r2SCAN+rVV10 predicts that a shorted capacitor of polar (Pca21) Hf0.5Zr0.5O2 (001) between Rh(110) electrodes (8 cation planes thick, ordered alloy, fcc Rh strained to fit the film, abrupt single-domain model, polarization counted from cubic fluorite, polarized from bottom to top, with one O moved from the film's outermost layer into the electrode at the top interface, one per 79 Å², neutral cell, planes counted from the interface that the polarization points away from) (remark: not checked against measurements) has an energy shift of the bands in cation layer 7 upon defect formation (EF set to zero) of -0.44 eV and an energy shift of the bands in cation layer 8 upon defect formation (EF set to zero) of -0.26 eV.
r2SCAN+rVV10 predicts that a shorted capacitor of polar (Pca21) Hf0.5Zr0.5O2 (001) between Ti-ended TiN(111) electrodes (8 cation planes thick, ordered alloy, rock-salt TiN strained to fit the film, abrupt single-domain model, polarization counted from cubic fluorite, polarized from bottom to top, with one O vacancy between cation planes 1 and 2 from the bottom, on a site that is fourfold in the bulk, one per 79 Å², neutral cell, planes counted from the interface that the polarization points away from) (remark: not checked against measurements; the film became distorted at an interface) has an energy shift of the bands in cation layer 7 upon defect formation (EF set to zero) of -0.01 eV and an energy shift of the bands in cation layer 8 upon defect formation (EF set to zero) of 0.00 eV.
r2SCAN+rVV10 gives a short-circuited IrO2(100)/Hf0.5Zr0.5O2(001)/IrO2(100) capacitor with a polar Pca2_1 film and O-terminated electrodes (8 cation planes thick, ordered alloy, rutile IrO2 strained to fit the film, abrupt single-domain model, polarization counted from cubic fluorite, polarized from bottom to top, with one O moved from the film's outermost layer into the electrode at the bottom interface, one per 79 Å², neutral cell, planes counted from the interface that the polarization points away from) (remark: not checked against measurements; the defect is spread over several sites; the film became distorted at an interface) an energy shift of the bands in cation layer 7 upon defect formation (EF set to zero) of -0.12 eV and an energy shift of the bands in cation layer 8 upon defect formation (EF set to zero) of -0.07 eV.
r2SCAN+rVV10 predicts that a shorted capacitor of polar (Pca21) Hf0.5Zr0.5O2 (001) between IrAl(110) electrodes (8 cation planes thick, ordered alloy, CsCl-type IrAl strained to fit the film, abrupt single-domain model, polarization counted from cubic fluorite, polarized from bottom to top, with one O moved from the film's outermost layer into the electrode at the bottom interface, one per 79 Å², neutral cell, planes counted from the interface that the polarization points away from) (remark: not checked against measurements) has an energy shift of the bands in cation layer 7 upon defect formation (EF set to zero) of -0.09 eV and an energy shift of the bands in cation layer 8 upon defect formation (EF set to zero) of -0.05 eV.
r2SCAN+rVV10 predicts that a shorted capacitor of polar (Pca21) Hf0.5Zr0.5O2 (001) between Si-ended WSi2(001) electrodes (8 cation planes thick, ordered alloy, tetragonal WSi2 strained to fit the film, abrupt single-domain model, polarization counted from cubic fluorite, polarized from bottom to top, with one O moved from the film's outermost layer into the electrode at the top interface, one per 53 Å², neutral cell, planes counted from the interface that the polarization points away from) (remark: not checked against measurements) has an energy shift of the bands in cation layer 7 upon defect formation (EF set to zero) of -0.47 eV and an energy shift of the bands in cation layer 8 upon defect formation (EF set to zero) of -0.13 eV.
r2SCAN+rVV10 gives a shorted FeCAP made of (001)-oriented Pca21 Hf0.5Zr0.5O2 and Mo(110) electrodes (8 cation planes thick, ordered alloy, bcc Mo strained to fit the film, abrupt single-domain model, polarization counted from cubic fluorite, polarized from bottom to top, with one O vacancy between cation planes 2 and 3 from the bottom, on a site that is fourfold in the bulk, one per 79 Å², neutral cell, planes counted from the interface that the polarization points away from) (remark: not checked against measurements) an energy shift of the bands in cation layer 7 upon defect formation (EF set to zero) of 0.01 eV and an energy shift of the bands in cation layer 8 upon defect formation (EF set to zero) of 0.00 eV.
r2SCAN+rVV10 gives a shorted capacitor of polar (Pca21) Hf0.5Zr0.5O2 (001) between CoAl(110) electrodes (8 cation planes thick, ordered alloy, CsCl-type CoAl strained to fit the film, abrupt single-domain model, polarization counted from cubic fluorite, polarized from bottom to top, with one O moved from the film's outermost layer into the electrode at the bottom interface, one per 79 Å², neutral cell, planes counted from the interface that the polarization points away from) (remark: not checked against measurements; the electrode is strained by up to 6.9%) an energy shift of the bands in cation layer 7 upon defect formation (EF set to zero) of 0.00 eV and an energy shift of the bands in cation layer 8 upon defect formation (EF set to zero) of -0.01 eV.
r2SCAN+rVV10 predicts that a shorted FeCAP made of (001)-oriented Pca21 Hf0.5Zr0.5O2 and Ir(110) electrodes (8 cation planes thick, ordered alloy, fcc Ir strained to fit the film, abrupt single-domain model, polarization counted from cubic fluorite, polarized from bottom to top, with one O vacancy in the outermost layer at the bottom interface, one per 79 Å², neutral cell, planes counted from the interface that the polarization points away from) (remark: not checked against measurements) has an energy shift of the bands in cation layer 7 upon defect formation (EF set to zero) of -0.02 eV and an energy shift of the bands in cation layer 8 upon defect formation (EF set to zero) of 0.00 eV.
r2SCAN+rVV10 gives a shorted FeCAP made of (001)-oriented Pca21 Hf0.5Zr0.5O2 and Pt(111) electrodes (8 cation planes thick, ordered alloy, fcc Pt strained to fit the film, abrupt single-domain model, polarization counted from cubic fluorite, polarized from bottom to top, with one O moved from the film's outermost layer into the electrode at the bottom interface, one per 53 Å², neutral cell, planes counted from the interface that the polarization points away from) (remark: not checked against measurements; the electrode is strained by up to 5.7%; an electrode reconstructed) an energy shift of the bands in cation layer 7 upon defect formation (EF set to zero) of -0.05 eV and an energy shift of the bands in cation layer 8 upon defect formation (EF set to zero) of -0.01 eV.